Computed values

RbCr₅S₈ (#12) (temperature: 300 K) was studied in DFT-r2SCAN, where its κph equals 5.9 W m-1 K-1, its isotopically pure lattice thermal conductivity equals 6.0 W m-1 K-1, its lattice thermal conductivity at a crystallite size of 100 nm equals 4.3 W m-1 K-1, its lattice thermal diffusivity equals 3.0 mm²/s, its ρc_v equals 1.94 MJ/(m³ K) and its heat-capacity-weighted anharmonic linewidth (% of frequency) equals 1.0.
Within DFT-r2SCAN, KCu2VS4 (Ama2) (at 300 K) is found to have a phononic part of the thermal conductivity for heat flow along the crystallographic a axis of 0.37 W m-1 K-1, a κL along b of 0.28 W m-1 K-1 and a LTC along the c-axis of 0.68 W m-1 K-1.
Within DFT-r2SCAN, Ba3TeO6 (R-3) (at 600 K) is found to have a κph of 1.6 W m-1 K-1, an isotopically pure lattice thermal conductivity of 1.6 W m-1 K-1, a lattice thermal conductivity at a crystallite size of 100 nm of 1.3 W m-1 K-1, a lattice thermal diffusivity of 0.74 mm²/s, a ρc_v of 2.10 MJ/(m³ K) and a heat-capacity-weighted anharmonic linewidth (% of frequency) of 4.9.
Within r2SCAN+U, Sc2VMoO6 (R3) (at 600 K) is found to have a κph of 6.4 W m-1 K-1, an isotopically pure lattice thermal conductivity of 6.4 W m-1 K-1, a lattice thermal conductivity at a crystallite size of 100 nm of 4.7 W m-1 K-1, a lattice thermal diffusivity of 1.9 mm²/s, a ρc_v of 3.38 MJ/(m³ K) and a heat-capacity-weighted anharmonic linewidth (% of frequency) of 2.9.
Within DFT-r2SCAN, Ag2PdPt3S8 (P2/m) (at 300 K) is found to have a phononic part of the thermal conductivity for heat flow along the crystallographic a axis of 4.2 W m-1 K-1, a κL along b of 5.3 W m-1 K-1 and a LTC along the c-axis of 4.7 W m-1 K-1.
BaAu₂SnS₄ (#23) (temperature: 300 K) was studied in r2SCAN+rVV10, where its phononic part of the thermal conductivity for heat flow along the crystallographic a axis equals 1.7 W m-1 K-1, its κL along b equals 0.65 W m-1 K-1 and its LTC along the c-axis equals 1.3 W m-1 K-1.
Within DFT-r2SCAN, calcium metasilicate-walstromite (temperature: 600 K) is found to have a phononic part of the thermal conductivity for heat flow along the crystallographic a axis of 1.8 W m-1 K-1, a κL along b of 1.8 W m-1 K-1 and a LTC along the c-axis of 1.8 W m-1 K-1.
Within DFT-r2SCAN, Heusler Co2FeGe (Fm-3m) (at 300 K) (remark: metallic, and in good metals electrons carry most of the heat; the lattice part leaves out scattering by electrons, so may be too high) is found to have a κph of 30 W m-1 K-1, an isotopically pure lattice thermal conductivity of 32 W m-1 K-1, a lattice thermal conductivity at a crystallite size of 100 nm of 22 W m-1 K-1, a lattice thermal diffusivity of 9.1 mm²/s, a ρc_v of 3.27 MJ/(m³ K) and a heat-capacity-weighted anharmonic linewidth (% of frequency) of 0.46.